At the RPBE + harmonic transition-state theory on rescaled r2SCAN geometries and vibrations level, an extra C atom in amorphous W2N (mean over cells, no tunneling) (remark: not checked against measurements; the glass itself settled at a site, which makes this unsure; a most stable site has a host atom moved to another place, and a lower one may have been missed; for H in metallic glasses such barriers are mostly above the measured ones; a learned potential made the glass; may be off by several orders of magnitude) shows a log10 of the diffusivity in m²/s (25 °C) of -54.5, a log10 of the diffusivity in m²/s (100 °C) of -44.9 and a log10 of the diffusivity in m²/s (400 °C) of -27.8.
At the PBEsol + harmonic transition-state theory on rescaled r2SCAN geometries and vibrations level, O_{i} diffusion in titanium tantalum nitride (TiTaN2) (I41/amd) (via kick-out of N by O, along the slowest diffusion direction, in the (001) plane) (remark: not checked against measurements; the real crystal is probably full of vacancies, unlike this ideal one; one saddle of the network is mostly a move of host atoms, with an assumed prefactor; most of the impurity would be trapped at vacancies, so a measured diffusivity would be lower) shows a log10 of the diffusivity in m²/s (100 °C) of -28.1, a log10 of the diffusivity in m²/s (400 °C) of -18.6, a log10 of the diffusivity in m²/s (800 °C) of -14.3, an activation energy of diffusion (Arrhenius slope at 400 °C) of 1.57 eV and a log10 of the diffusion prefactor D0 in m²/s (400 °C) of -6.9.
At the r2SCAN + harmonic transition-state theory level, He_{i} diffusion in titanium aluminum nitride (TiAlN2) (I41/amd) (direction of minimum diffusivity, lying in the (001) plane) (remark: not checked against measurements; most of the impurity would be trapped at vacancies, so a measured diffusivity would be lower) shows a log10 of the diffusivity in m²/s (100 °C) of -11.5, a log10 of the diffusivity in m²/s (400 °C) of -9.4, a log10 of the diffusivity in m²/s (800 °C) of -8.5, an activation energy of diffusion (Arrhenius slope at 400 °C) of 0.33 eV and a log10 of the diffusion prefactor D0 in m²/s (400 °C) of -6.9.
According to r2SCAN + harmonic transition-state theory, B_{i} diffusion in zirconium nitride (Fm-3m) (resting state: B_N + kicked-out N) (remark: not checked against measurements; most of the impurity would be trapped at vacancies, so a measured diffusivity would be lower) has a log10 of the diffusivity in m²/s (100 °C) of -42.7, a log10 of the diffusivity in m²/s (400 °C) of -26.6, a log10 of the diffusivity in m²/s (800 °C) of -19.2, an activation energy of diffusion (Arrhenius slope at 400 °C) of 2.67 eV and a log10 of the diffusion prefactor D0 in m²/s (400 °C) of -6.6.
At the r2SCAN + harmonic transition-state theory level, P_{i} diffusion in titanium disilicide (Cmcm) (resting configuration: P substituting for Si, displaced Si atom pushed off its site, minimum-diffusivity direction [010]) (remark: not checked against measurements; the lowest interstitial has a host atom off its site, which may take a high barrier to reach; in the undisturbed crystal it would dissolve less, bind to vacancies more strongly and perhaps move faster; one saddle of the network is mostly a move of host atoms, with an assumed prefactor; a lower path may have been missed; most of the impurity would be trapped at vacancies, so a measured diffusivity would be lower; reaching this path from the most stable site may cost more) shows a log10 of the diffusivity in m²/s (100 °C) of -26.6, a log10 of the diffusivity in m²/s (400 °C) of -17.7, a log10 of the diffusivity in m²/s (800 °C) of -13.7, an activation energy of diffusion (Arrhenius slope at 400 °C) of 1.46 eV and a log10 of the diffusion prefactor D0 in m²/s (400 °C) of -6.8.
According to r2SCAN + harmonic transition-state theory, an added sulfur atom in amorphous Ti35Si22N43 (ensemble average over cells, tunneling effects ignored) (remark: not checked against measurements; a site's energy may be too low, if the glass itself settled; a most stable site has a host atom moved to another place, and a lower one may have been missed; mostly host atoms move at a saddle, so the prefactor is poor; the glass itself settled at a site, which makes this unsure; the glass itself settled at a saddle, which makes this unsure; for H in metallic glasses such barriers are mostly above the measured ones; a learned potential made the glass; may be off by several orders of magnitude) has a log10 of the diffusivity in m²/s (25 °C) of -66.7, a log10 of the diffusivity in m²/s (100 °C) of -54.7 and a log10 of the diffusivity in m²/s (400 °C) of -33.5.
At the r2SCAN + harmonic transition-state theory level, Br_{i} diffusion in intermetallic Ru2Al3 (I4/mmm) (slowest direction, parallel to [001]) (remark: not checked against measurements; the small cell strains the interstitial, raising its energy; the small cell strains the saddle, raising its energy; most of the impurity would be trapped at vacancies, so a measured diffusivity would be lower; reaching this path from the most stable site may cost more) shows a log10 of the diffusivity in m²/s (100 °C) of -48.7, a log10 of the diffusivity in m²/s (400 °C) of -29.5, a log10 of the diffusivity in m²/s (800 °C) of -20.6, an activation energy of diffusion (Arrhenius slope at 400 °C) of 3.18 eV and a log10 of the diffusion prefactor D0 in m²/s (400 °C) of -5.6.
At the r2SCAN+rVV10 + harmonic transition-state theory on rescaled r2SCAN geometries and vibrations level, B_{i} diffusion in molybdenum mononitride (Pnma) (B on the N site with that atom kicked out in the ground state, along the fastest diffusion direction, [001]) (remark: not checked against measurements; most of the impurity would be trapped at vacancies, so a measured diffusivity would be lower) shows a log10 of the diffusivity in m²/s (100 °C) of -22.0, a log10 of the diffusivity in m²/s (400 °C) of -15.0, a log10 of the diffusivity in m²/s (800 °C) of -11.8, an activation energy of diffusion (Arrhenius slope at 400 °C) of 1.16 eV and a log10 of the diffusion prefactor D0 in m²/s (400 °C) of -6.3.
At the PBEsol + harmonic transition-state theory on rescaled r2SCAN geometries and vibrations level, N_{i} diffusion in dimolybdenum carbide (Pbcn) (N on the C site with that atom kicked out in the ground state, along the fastest diffusion direction, [001]) (remark: not checked against measurements; the lowest interstitial has a host atom off its site, which may take a high barrier to reach; in the undisturbed crystal it would dissolve less, bind to vacancies more strongly and perhaps move faster; one saddle of the network is mostly a move of host atoms, with an assumed prefactor; most of the impurity would be trapped at vacancies, so a measured diffusivity would be lower; reaching this path from the most stable site may cost more) shows a log10 of the diffusivity in m²/s (100 °C) of -29.4, a log10 of the diffusivity in m²/s (400 °C) of -19.2, a log10 of the diffusivity in m²/s (800 °C) of -14.5, an activation energy of diffusion (Arrhenius slope at 400 °C) of 1.69 eV and a log10 of the diffusion prefactor D0 in m²/s (400 °C) of -6.5.
According to r2SCAN+rVV10 + harmonic transition-state theory on rescaled r2SCAN geometries and vibrations, Cl_{i} diffusion in molybdenum phosphide (P-6m2) (via kick-out of P by Cl, along the fastest diffusion direction, [001]) (remark: not checked against measurements; the small cell strains the saddle, raising its energy; one saddle of the network is mostly a move of host atoms, with an assumed prefactor; most of the impurity would be trapped at vacancies, so a measured diffusivity would be lower; reaching this path from the most stable site may cost more) has a log10 of the diffusivity in m²/s (100 °C) of -42.4, a log10 of the diffusivity in m²/s (400 °C) of -25.9, a log10 of the diffusivity in m²/s (800 °C) of -18.3, an activation energy of diffusion (Arrhenius slope at 400 °C) of 2.74 eV and a log10 of the diffusion prefactor D0 in m²/s (400 °C) of -5.4.
According to RPBE + harmonic transition-state theory on rescaled r2SCAN geometries and vibrations, C_{i} diffusion in tantalum disilicide (P6222) (along [001], the fastest diffusion direction) (remark: not checked against measurements; most of the impurity would be trapped at vacancies, so a measured diffusivity would be lower) has a log10 of the diffusivity in m²/s (100 °C) of -15.3, a log10 of the diffusivity in m²/s (400 °C) of -11.1, a log10 of the diffusivity in m²/s (800 °C) of -9.1, an activation energy of diffusion (Arrhenius slope at 400 °C) of 0.70 eV and a log10 of the diffusion prefactor D0 in m²/s (400 °C) of -5.8.
At the PBEsol + harmonic transition-state theory on rescaled r2SCAN geometries and vibrations level, an extra O atom in amorphous Ni50Ta50 (mean over cells, no tunneling) (remark: not checked against measurements; the glass itself settled at a site, which makes this unsure; a most stable site has a host atom moved to another place, and a lower one may have been missed; for H in metallic glasses such barriers are mostly above the measured ones; a learned potential made the glass; may be off by several orders of magnitude) shows a log10 of the diffusivity in m²/s (25 °C) of -41.0, a log10 of the diffusivity in m²/s (100 °C) of -34.1 and a log10 of the diffusivity in m²/s (400 °C) of -21.8.
According to r2SCAN+rVV10 + harmonic transition-state theory on rescaled r2SCAN geometries and vibrations, Ar_{i} diffusion in platinum dialuminide (Fm-3m) (resting state: Ar_Pt + kicked-out Pt) (remark: not checked against measurements; the lowest interstitial has a host atom off its site, which may take a high barrier to reach; in the undisturbed crystal it would dissolve less, bind to vacancies much more strongly and perhaps move faster; the saddle has a very soft mode, so its vibrations are rough; one saddle of the network is mostly a move of host atoms, with an assumed prefactor; reaching this path from the most stable site may cost more) has a log10 of the diffusivity in m²/s (100 °C) of -30.3, a log10 of the diffusivity in m²/s (400 °C) of -19.8, a log10 of the diffusivity in m²/s (800 °C) of -14.9, an activation energy of diffusion (Arrhenius slope at 400 °C) of 1.75 eV and a log10 of the diffusion prefactor D0 in m²/s (400 °C) of -6.8.
At the RPBE + harmonic transition-state theory on rescaled r2SCAN geometries and vibrations level, P_{i} diffusion in dinickel silicide (Pnma) (resting configuration: P substituting for Si, displaced Si atom pushed off its site, minimum-diffusivity direction [100]) (remark: not checked against measurements; the lowest interstitial has a host atom off its site, which may take a high barrier to reach; in the undisturbed crystal it would dissolve less, bind to vacancies more strongly and perhaps move faster; the small cell strains the saddle, raising its energy; most of the impurity would be trapped at vacancies, so a measured diffusivity would be lower; reaching this path from the most stable site may cost more) shows a log10 of the diffusivity in m²/s (100 °C) of -16.1, a log10 of the diffusivity in m²/s (400 °C) of -11.9, a log10 of the diffusivity in m²/s (800 °C) of -10.0, an activation energy of diffusion (Arrhenius slope at 400 °C) of 0.69 eV and a log10 of the diffusion prefactor D0 in m²/s (400 °C) of -6.7.
At the r2SCAN + harmonic transition-state theory level, an added oxygen atom in amorphous W50Si20N30 (ensemble average over cells, tunneling effects ignored) (remark: not checked against measurements; an unconverged hop may be higher; for H in metallic glasses such barriers are mostly above the measured ones; a learned potential made the glass; may be off by several orders of magnitude) shows a log10 of the diffusivity in m²/s (25 °C) of -50.3, a log10 of the diffusivity in m²/s (100 °C) of -41.5 and a log10 of the diffusivity in m²/s (400 °C) of -25.9.
At the PBEsol + harmonic transition-state theory on rescaled r2SCAN geometries and vibrations level, Cl_{i} diffusion in titanium carbide (Fm-3m) (resting state: Cl_C + kicked-out C) (remark: not checked against measurements; the lowest interstitial has a host atom off its site, which may take a high barrier to reach; the small cell strains the saddle, raising its energy; a lower path may have been missed; most of the impurity would be trapped at vacancies, so a measured diffusivity would be lower) shows a log10 of the diffusivity in m²/s (100 °C) of -81.9, a log10 of the diffusivity in m²/s (400 °C) of -48.2, a log10 of the diffusivity in m²/s (800 °C) of -32.5, an activation energy of diffusion (Arrhenius slope at 400 °C) of 5.60 eV and a log10 of the diffusion prefactor D0 in m²/s (400 °C) of -6.2.